r²SCAN+rVV10 run on FeSeS in Pbca finished: formation enthalpy = -0.43 eV per atom
r²SCAN+rVV10 run on cubic HfRu2Si in Fm-3m, no. 225 finished: formation enthalpy = -0.85 eV per atom